- HfCp(NMe2)3 adsorbed on amorphous SiO2 with 2.1 OSiMe3 and 2.1 OH per nm², coverage 0.69 per nm², intact: r2SCAN+rVV10 (remark: one small patch, and a learned potential made the glass; the surface is metastable, as it has a lower form) shortest nonbonded distance from adsorbate H to surface O 2.32 Å, largest change in Hf-C bond length on adsorption 0.041 Å, largest change in Hf-N bond length on adsorption 0.012 Å, largest change in C-H bond length on adsorption -0.011 Å